Computed values

When Ag3Au3In2 [Pmm2] is calculated with PBEsol, the DOS within ~0.4 eV of E_F is 0.272 states/eV per atom.